## 2H-stacked MoS2 (P63/mmc) in which titanium substitutes for 4.17% of the molybdenum atoms (impurity density 7.7×10²⁰ cm⁻³), neutral dopants periodically arranged in the layered bulk, cell fixed to the undoped r2SCAN+rVV10 one, spin-orbit interaction omitted
HSE06 on r2SCAN+rVV10 geometries results
remark: not checked against measurements; the valence band edge is ill-defined
dopant-induced energy shift of the lowest-lying state split from the valence-band edge: -0.632 eV
spectral weight in the lowest-energy level arising from valence band edge splitting: 17 %
doping-induced shift of the second-lowest sublevel of the split valence band edge: 0.284 eV
spectral weight of the second-lowest sublevel of the split valence band edge: 81 %